Computed values

Compound, Symmetry, Case, Method, Remark, E_f [eV]
lanthanum ruthenium zinc carbide LaRu₂Zn₂C, No. 123, "V_{Ru}[0], 24 atoms per supercell, pure elements as reference", DFT-r2SCAN, -, 2.30
intermetallic Fe₃Co₄Pt, No. 139, "Co_{Pt}[0], 32 atoms per supercell, pure elements as reference", DFT (LDA), doubtful: it includes the strain energy of another functional's geometry, 0.84
TaNb14Sn, P4/mmm, "neutral Nb vacancy (site 2 of 5), 32-atom cell, from the pure elements", DFT-PBEsol, -, 2.40
Pu₂O₂S (plutonium(III) oxysulfide), No. 164, "V_{O}[0], 30 atoms per supercell, pure elements as reference", SevenNet-l3i5 (machine-learned potential), -, 4.58